Computed values

HSE06 gives HfZrAuZn in P4mm a density of states within about 0.2 eV of the Fermi level of 0.687 states/eV per atom and a mean Fermi velocity of 2.864 10⁵ m/s.
r2SCAN predicts that Hf2Ti2C in P-3m1 (lattice parameters set to Hf2Ti2O values) has a density of states within about 0.2 eV of the Fermi level of 0.619 states/eV per atom.
r2SCAN+SOC predicts that WMo3 in Cmmm has a density of states within about 0.2 eV of the Fermi level of 0.531 states/eV per atom and a mean Fermi velocity of 7.422 10⁵ m/s.
HSE06 predicts that HfNbMo2C4 in Cmmm has a density of states within about 0.2 eV of the Fermi level of 0.369 states/eV per atom.